Computed values

Calculations on the gas-phase reaction CoHBr → Co + HBr with ωB97M-V//PBE0-D3(BJ) (remark: not checked against measurements) yield an enthalpy of activation at 298 K (one step) of 231.4 kJ mol⁻¹, a Gibbs free energy of activation at 298 K and 1 bar (one step) of 231 kJ mol⁻¹, a Gibbs free energy of activation at 500 K and 1 bar (one step) of 231 kJ mol⁻¹ and a Gibbs free energy of activation at 700 K and 1 bar (one step) of 233 kJ mol⁻¹.